Computed values

Crystal & Symmetry & Theory & Real part of the dielectric constant at a wavelength of 633 nm & Imaginary dielectric function ε$_2$(633 nm) \\
\hline
Y4GaAsS2 & P2/m & DFT (r2SCAN) & 2.7 & 8.9 \\
Y-Mg-In compound Y$_2$MgIn & Fm-3m, no. 225 & DFT (r2SCAN) & 1.2 & 25 \\
Ca3Ru & Pnma & DFT (r2SCAN) & -3.3 & 17 \\
Ba-Mg-Cu compound BaMgCu$_2$ & R-3m, no. 166 & DFT (r2SCAN) & -10 & 8.2 \\